{"formula": "silanol-terminated SiO₂ (α-cristobalite, (101) face) with 4.9 single ≡Si–OH sites per nm²", "case": "Cl atom (in Cl3MoO; bonded to Mo; one of 3 alike) of the adsorbed product of the step O-H* + MoOCl4 → O-MoOCl3* + HCl, adsorbate coverage of 0.61 per nm²", "xc": "PBEsol ΔSCF on r2SCAN+rVV10 geometries", "remark": "not checked against measurements; the product may have lower forms; less sure, as electrons probably drifted into a level that the hole pulls down", "Cl 2p3/2 XPS chemical shift referenced to the Cl atom bonded to Mo in the free MoOCl₄ molecule [eV]": -0.58}
{"formula": "O/TiN(111) (1 ML in bulk-continuation N sites, 1/3 of the O present as OH)", "case": "Cl atom (bonded to Ti; one of 4 alike) of intact adsorbed TiCl4, adsorbate coverage of 1.08 per nm²", "xc": "PBEsol ΔSCF on r2SCAN+rVV10 geometries", "remark": "not checked against measurements; an idealized termination", "BE(Cl 2p3/2) + Φ(adsorbate-free surface) − BE(Cl 2p3/2, Cl bonded to Ti in TiCl₄ gas) [eV]": -4.50}
{"formula": "amorphous Al2O3 with 7.2 OH per nm²", "case": "Cl atom (bonded to Si; one of 2 alike) of intact adsorbed SiHCl3, coverage 0.90 per nm²", "xc": "PBEsol ΔSCF on r2SCAN+rVV10 geometries", "remark": "not checked against measurements; one small patch, and a learned potential made the glass; the surface is metastable, as it has a lower form; at best metastable, as a reacted form is lower; a bond of the surface opens", "Cl 2p3/2 XPS chemical shift referenced to the Cl atom bonded to Si in the free SiHCl₃ molecule [eV]": -1.79}
{"formula": "Ru(0001) with one hcp-bound O atom per four top-layer Ru atoms (2×2 periodicity)", "case": "Cl atom (in C3H7ClSi; bonded to Si, and to Ru of the surface) of reacted Si(nPr)Cl3 (split into C3H7ClSi (on O and Ru) and 2 × Cl (on Ru)), adsorbate coverage of 0.99 per nm²", "xc": "RPBE ΔSCF on r2SCAN+rVV10 geometries", "remark": "not checked against measurements; other products may be lower", "core-level Cl 2p3/2 binding-energy shift (relative to Cl bonded to Si in gaseous Si(nPr)Cl3, after adding the adsorbate-free surface's work function) [eV]": -2.27}
{"formula": "clean (1̄11)-oriented monoclinic HfO₂ surface", "case": "Cl atom (bonded to Mo, and to Hf of the surface; one of 2 alike) of intact adsorbed MoO2Cl2, adsorbate coverage of 0.76 per nm²", "xc": "r2SCAN ΔSCF on r2SCAN+rVV10 geometries", "remark": "not checked against measurements", "Cl 2p3/2 XPS chemical shift referenced to the Cl atom bonded to Mo in the free MoO₂Cl₂ molecule [eV]": -2.67, "initial-state Cl 2p3/2 chemical shift referenced to Mo-bonded Cl in the free MoO₂Cl₂ molecule [eV]": -1.35, "Cl 2p3/2 core-level shift minus its initial-state part, relative to Cl bonded to Mo in gas-phase MoO₂Cl₂ [eV]": -1.32}
{"formula": "bare RuAl (110) substrate", "case": "Cl atom (in Cl3W; bonded to W; one of 2 alike) of reacted WCl5 (split into Cl3W (on Al and Ru) and 2 × Cl (on Al and Ru)), adsorbate coverage of 1.00 per nm²", "xc": "r2SCAN ΔSCF on r2SCAN+rVV10 geometries", "remark": "not checked against measurements; other products may be lower", "BE(Cl 2p3/2) + Φ(adsorbate-free surface) − BE(Cl 2p3/2, Cl bonded to H in HCl gas) [eV]": -3.90, "ΔBE_initial(Cl 2p3/2) vs. Cl bonded to H in HCl(g), with Φ of the adsorbate-free surface added [eV]": 0.14, "final-state effect on the Cl 2p3/2 core-electron binding energy shift from Cl bonded to H in gaseous HCl, with energy scales aligned by adding the adsorbate-free surface's work function [eV]": -4.04}
{"formula": "clean (111) surface of iridium", "case": "Cl atom (in Cl3Si; bonded to Si; one of 2 alike) of reacted Si2Cl6 (split into Cl2Si (on Ir), Cl3Si (on Ir) and Cl (on Ir)), adsorbate coverage of 0.98 per nm²", "xc": "PBEsol ΔSCF on r2SCAN+rVV10 geometries", "remark": "not checked against measurements; other products may be lower", "BE(Cl 2p3/2) + Φ(adsorbate-free surface) − BE(Cl 2p3/2, Cl bonded to Si in Si₂Cl₆ gas) [eV]": -1.89}
{"formula": "bare Si(100), with buckled dimers (p(2×2))", "case": "Cl atom (in Cl2Hf; bonded to Hf; one of 2 alike) of reacted HfCl4 (split into Cl2Hf (on Si) and 2 × Cl (on Si)), coverage 0.85 per nm²", "xc": "PBEsol ΔSCF on r2SCAN+rVV10 geometries", "remark": "not checked against measurements; other products may be lower", "Cl 2p3/2 XPS chemical shift referenced to the Cl atom bonded to Hf in the free HfCl₄ molecule [eV]": -2.05}
{"formula": "clean (110) surface of molybdenum", "case": "Cl atom (bonded to 3 Mo of the surface; one of 2 alike) of reacted Cl2 (split into 2 × Cl (on Mo)), adsorbate coverage of 0.89 per nm²", "xc": "RPBE ΔSCF on r2SCAN+rVV10 geometries", "remark": "not checked against measurements; other products may be lower", "Cl 2p3/2 core-level shift vs. Cl-bonded Cl in gaseous Cl₂ (adsorbate-free surface work function added to the binding energy) [eV]": -3.93}
{"formula": "clean (111) surface of copper", "case": "Cl atom (bonded to B, and to Cu of the surface; one of 3 alike) of intact adsorbed BCl3, adsorbate coverage of 1.14 per nm²", "xc": "r2SCAN ΔSCF on r2SCAN+rVV10 geometries", "remark": "not checked against measurements", "BE(Cl 2p3/2) + Φ(adsorbate-free surface) − BE(Cl 2p3/2, Cl bonded to B in BCl₃ gas) [eV]": -2.88, "ΔBE_initial(Cl 2p3/2) vs. Cl bonded to B in BCl₃(g), with Φ of the adsorbate-free surface added [eV]": 0.13, "final-state effect on the Cl 2p3/2 core-electron binding energy shift from Cl bonded to B in gaseous BCl₃, with energy scales aligned by adding the adsorbate-free surface's work function [eV]": -3.01}
{"formula": "amorphous InGaZnO₄ surface at a coverage of 6.9 OH per nm²", "case": "Cl atom (bonded to B; accepting 2 H bonds from O) of intact adsorbed BCl3, adsorbate coverage of 0.86 per nm²", "xc": "r2SCAN ΔSCF on r2SCAN+rVV10 geometries", "remark": "not checked against measurements; one small patch, and a learned potential made the glass; the surface is metastable, as it has a lower form; a bond of the surface opens", "Cl 2p3/2 XPS chemical shift referenced to the Cl atom bonded to B in the free BCl₃ molecule [eV]": -2.77, "initial-state Cl 2p3/2 chemical shift referenced to B-bonded Cl in the free BCl₃ molecule [eV]": -1.17, "Cl 2p3/2 core-level shift minus its initial-state part, relative to Cl bonded to B in gas-phase BCl₃ [eV]": -1.60}
{"formula": "clean β-Si₃N₄(0001) surface", "case": "Cl atom (bonded to Si of the surface) of reacted SiH2Cl2 (split into ClH2Si (on N and Si) and Cl (on Si)), adsorbate coverage of 0.67 per nm²", "xc": "HSE06 ΔSCF on r2SCAN+rVV10 geometries", "remark": "not checked against measurements; the surface is metastable, as it has a lower form; other products may be lower", "Cl 2p3/2 XPS chemical shift referenced to the Cl atom bonded to Si in the free SiH₂Cl₂ molecule [eV]": -1.32}
{"formula": "clean NiSi(010) surface (indexed in Pnma with b as the shortest axis)", "case": "Cl atom (bonded to Hf, and to Si of the surface) of intact adsorbed HfCl4, adsorbate coverage of 0.89 per nm²", "xc": "PBEsol ΔSCF on r2SCAN+rVV10 geometries", "remark": "not checked against measurements; the thin slab distorts; the surface is metastable, as it has a lower form", "BE(Cl 2p3/2) + Φ(adsorbate-free surface) − BE(Cl 2p3/2, Cl bonded to Hf in HfCl₄ gas) [eV]": -1.95}